DFT results

1. monoclinic Fe2 Mg1 O3 [C2/m, no. 12], at 3 GPa: r2SCAN (remark: not the ground state) first-shell Fe bond distance (max.) 2.147 Å, ΔV/V_0 -1.677 %
2. monoclinic Fe5 Ga1 [C2/m, no. 12], +2.4% uniaxial strain along [010]: r2SCAN first-shell Fe bond distance (max.) 2.978 Å, mean transverse strain ε_trans -0.544 %
3. orthorhombic Fe2 O5 Sr3 [Immm, no. 71], at 2 GPa: r2SCAN first-shell Fe bond distance (max.) 1.971 Å, ΔV/V_0 -2.290 %
4. FeAl [Imma], +3% biaxial strain in the (001) plane: r2SCAN first-shell Fe bond distance (max.) 3.228 Å, lattice strain perpendicular to the (001) planes -1.766 %